Calculated properties

LAK on r2SCAN geometries predicts that a Ga atom (bonded to 5 O; 2.94 Å from the defect) at an O vacancy holding one H (charge +1; as H on metal; the missing O was bonded to 3 In; nearest metals In at 1.9 Å, In at 2.2 Å, In at 2.3 Å, Ga at 2.9 Å and Ga at 3.5 Å) in amorphous InGaZnO4 (cooled at 3 K/ps) (remark: such values missed their lab check; a learned potential made the glass) has a quadrupole coupling C_Q of ⁷¹Ga of -9.1 MHz.
DFT (r2SCAN) predicts that a Ga atom (bonded to 4 O at 1.83 to 1.85 Å) in a-InGaZnO (In:Ga:Zn = 1:3:2) (sample 3, generated by quenching, no defect introduced) (remark: such values missed their lab check; a learned potential made the glass) has a quadrupole coupling C_Q of ⁷¹Ga of 15.9 MHz and a field-gradient asymmetry η of 0.45.
HSE06 on r2SCAN geometries gives a Ga atom (bonded to 4 O; 2.31 Å from the defect) at an O vacancy (charge +2; the missing O was bonded to 3 Ga; nearest metals Ga at 2.3 Å, Ga at 2.3 Å, Ga at 2.6 Å, Ga at 2.8 Å and Ga at 3.5 Å) in amorphous gallium zinc oxide with an atomic Ga:Zn ratio of 5:1 (remark: such values missed their lab check; a learned potential made the glass) a quadrupole coupling C_Q of ⁷¹Ga of -31.9 MHz.
HSE06 on r2SCAN geometries gives a Ga atom (bonded to 5 O at 1.89 to 1.99 Å) in Ga<sub>2</sub>O<sub>3</sub> in the amorphous phase (sample 2, generated by quenching, no defect introduced) (remark: such values missed their lab check; a learned potential made the glass) a quadrupole coupling C_Q of ⁷¹Ga of 14.3 MHz.
LAK on r2SCAN geometries gives a Ga atom (bonded to 4 O; 3.64 Å from the defect) at interstitial H (charge -1; as a hydroxyl; nearest metals Ga at 2.6 Å, In at 2.6 Å, Ga at 2.6 Å, In at 2.7 Å and Ga at 3.1 Å) in a-InGaZnO (In:Ga:Zn = 2:2:1) (remark: such values missed their lab check; a learned potential made the glass; it may ionize in a larger cell; metals trap two of the electrons, and in HSE06 such forms are almost never as stable as charge +1) a quadrupole coupling C_Q of ⁷¹Ga of 8.4 MHz.
LAK on r2SCAN geometries gives a Ga atom (neighbours O at 1.83, 1.85 and 1.90 Å; H at 1.57 Å; nearest metal Zn at 3.05 Å; 1.57 Å from the defect) at an O vacancy holding two H (charge +2; as one H on metal and a hydroxyl; the missing O was bonded to 1 In, 1 Ga and 1 Zn; nearest metals Ga at 2.1 Å, Zn at 2.5 Å, In at 2.7 Å, Zn at 3.3 Å and Ga at 3.5 Å) in amorphous In-Ga-Zn oxide (In:Ga:Zn = 1:3:6) (remark: such values missed their lab check; a learned potential made the glass) a quadrupole coupling C_Q of ⁷¹Ga of 20.2 MHz and a field-gradient asymmetry η of 0.86.
LAK on r2SCAN geometries predicts that a Ga atom (bonded to 4 O; 2.46 Å from the defect) at an O vacancy (charge +2; the missing O was bonded to 2 In and 1 Ga; nearest metals In at 2.2 Å, Ga at 2.5 Å, In at 2.5 Å, Zn at 3.4 Å and In at 3.9 Å) in amorphous In-Ga-Zn oxide (In:Ga:Zn = 1:1:2) (remark: such values missed their lab check; a learned potential made the glass; includes a lasting rearrangement of the glass) has a quadrupole coupling C_Q of ⁷¹Ga of -21.6 MHz.